crystal; case; functional; calculated electronic band gap [eV]; experimental value
gallium antimonide; constrained to the AlSb lattice; HSE06; 0.6; unstrained GaSb (sphalerite, F-43m): band gap 0.7 eV